Computed values

Compound & Symmetry & Case & Theory & Mean surface energy [J/m²] & Mean tensile surface stress averaged over directions [N/m] \\
\hline
Rb2UF6 (rubidium hexafluorouranate(IV)) & Cmcm, orthorhombic & (0 2 1) face, F termination above Rb and 3 F and, on the other side, F termination above Rb and 2 F & r²SCAN+U & 0.26 & 0.3 \\